tantalum ditelluride (TaTe2) (R-3m, no. 166), +3% uniaxial strain along [11-20], other dimensions held; LDA; average DOS within approximately ±0.2 eV of the Fermi level: 0.653 states/eV per atom; Fermi velocity averaged over the Fermi surface: 4.759 10⁵ m/s; E_strain: 7.989 meV per atom; uniaxial stress (+ tensile, − compressive): 3.184 GPa